{"compound": "initially clean Ge(100)-p(2×2) (asymmetric dimers) with 1.6 F/nm² added", "system": "recoil ejection of GeF from the surface, GeF with 3 Ge-Ge bonds to the surface given 5.713 eV of translational energy straight out along the normal, its Ge starting 1.68 Å under the highest atom, single run in a 1.28 nm² cell at 0 K", "method": "r²SCAN molecular dynamics", "restoring force on GeF at 15.78 fs [eV/Å]": 2.62, "restoring force on GeF at 33.19 fs [eV/Å]": 3.16, "restoring force on GeF at 52.72 fs [eV/Å]": 1.34, "restoring force on GeF at 75.6 fs [eV/Å]": 1.06, "restoring force on GeF at 105.02 fs [eV/Å]": 0.97, "restoring force on GeF at 134.44 fs [eV/Å]": 0.84}